First-principles data

* marcasite-type OsP2 (space group Pnnm): r2SCAN lattice contribution to the thermal conductivity at 300 K, maximized over direction (Boltzmann equation, r2SCAN functional) 40.38 W/(m·K), mean free path above which phonons carry half of the heat at 300 K (Boltzmann transport, r²SCAN) 172.6 nm, lattice contribution to the thermal conductivity at 300 K (directional average, single isotope per element, r2SCAN + BTE) 39.80 W/(m·K)